DFT results

DFT-HSE06 run on monoclinic gallium oxide, As_O defect, on the O site with 4 Ga neighbours at a mean 2.01 Å, net spin 0 μB at charge +3 and 1 μB at charge +2, in a metastable form at charge +2 (remark: it has rearranged away from the named sites; one charge is never the lowest (negative U); from an extrapolated curve; such barriers missed their lab check, and real ones can be far lower) finished: classical capture barrier from the configuration-coordinate curves (electron capture at charge +3) = 0.14 eV, Marcus capture barrier (electron capture at charge +3) = 0.15 eV
rev-vdW-DF2 run on Mo deposition reaction MoO₂I₂(g) + 3/2 HCHO(g) → Mo(s) + 3/2 CO₂(g) + 1/2 H₂O(g) + 2 HI(g) (remark: this method missed its lab check, putting depositions too far uphill) finished: electronic reaction energy = 0.04 eV, reaction free energy with each gas at 1 bar (200 °C) = -0.83 eV, reaction free energy with each gas at 1 bar (300 °C) = -0.99 eV, reaction free energy with each gas at 1 bar (400 °C) = -1.15 eV
scalar-relativistic CCSD(T) run on pair of neutral Sc and Cu atoms in vacuum, lowest electronic state found, head-on collision, by centre-of-mass energy (remark: not checked against measurements) finished: distance of closest approach (at 1 eV) = 1.826 Å, distance of closest approach (at 3 eV) = 1.673 Å, distance of closest approach (at 300 eV) = 0.709 Å, distance of closest approach (at 1000 eV) = 0.514 Å, distance of closest approach (at 3000 eV) = 0.3489 Å
DFT-HSE06 run on H-occupied O vacancy in amorphous Ga-Zn oxide with Ga:Zn = 2:1, mean over 10 sites with 2 Ga + 1 Zn around the site (remark: a learned potential made the glass; not checked against measurements) finished: reaction energy per H of filling the vacancy from H2 gas (negative if favourable) (charge +2 when empty and +1 when filled, Fermi level at the conduction band minimum) = -0.93 eV